vdW-DF3-opt1 predicts that SnWTa₂S₈ (space group Cm) (under 4 GPa) has a D(E) averaged from about 0.4 eV below to about 0.4 eV above E_F of 0.380 states/eV per atom.